{"formula": "Al2CaO7Sb2", "sg": "R32, rhombohedral", "xc": "AFQMC on cohesion (with the RPA's size correction)", "AFQMC cohesive energy [eV atom⁻¹]": 5.33, "proportion of the cohesion energy arising from correlation effects [%]": 37}
{"formula": "chalcopyrite CuGaS2", "sg": "I-42d", "xc": "AFQMC on cohesion (with the RPA's size correction)", "AFQMC cohesive energy [eV atom⁻¹]": 3.917, "proportion of the cohesion energy arising from correlation effects [%]": 44}
{"formula": "ordered In0.5Ga0.5As0.5P0.5", "sg": "R3m, rhombohedral", "xc": "AFQMC on cohesion (with the RPA's size correction)", "AFQMC cohesive energy [eV atom⁻¹]": 3.40, "proportion of the cohesion energy arising from correlation effects [%]": 48}
{"formula": "rhombohedral aluminum fluoride", "xc": "AFQMC on cohesion (with the RPA's size correction)", "AFQMC cohesive energy [eV atom⁻¹]": 5.43, "proportion of the cohesion energy arising from correlation effects [%]": 23, "measured": "cohesive energy 5.35 eV per atom (heats of formation)"}
{"formula": "α-germanium telluride", "sg": "R3m, rhombohedral", "xc": "AFQMC on cohesion (with the RPA's size correction)", "AFQMC cohesive energy [eV atom⁻¹]": 3.209, "proportion of the cohesion energy arising from correlation effects [%]": 67, "measured": "cohesive energy 589 kJ/mol (heats of formation)"}
{"formula": "YAl7N8", "sg": "Cm", "xc": "AFQMC on cohesion (with the RPA's size correction)", "AFQMC cohesive energy [eV atom⁻¹]": 5.794, "proportion of the cohesion energy arising from correlation effects [%]": 36}
{"formula": "AsCu2LiS4", "sg": "I-42m, tetragonal", "xc": "AFQMC on cohesion (with the RPA's size correction)", "AFQMC cohesive energy [eV atom⁻¹]": 3.53, "proportion of the cohesion energy arising from correlation effects [%]": 52}
{"formula": "Al2GeS", "sg": "I-42d", "xc": "AFQMC on cohesion (with the RPA's size correction)", "AFQMC cohesive energy [eV atom⁻¹]": 4.08, "proportion of the cohesion energy arising from correlation effects [%]": 38}